Task: estimate the r2SCAN result for sigma-5 (310)[001] symmetric tilt grain boundary in fcc Au with Bi impurity (substituting on the most compressed Au site, one solute atom per 0.54 nm²) (remark: this method missed its lab check).
Answer: impurity segregation energy with respect to the substitutional position in bulk Au (negative = attractive) 0.02 eV